Calculated properties

We ran r2SCAN on NaLiI6O16 (space group P-4, #81) (remark: doubtful) and found that its hole effective mass mh* harmonically averaged over directions is 2.933 m_e.